Simulation summary

## CuGe₁₂Si₁₆P₃ (space group P1, triclinic)
r2SCAN+rVV10 results
volume per atom: 20.5 Å^3/atom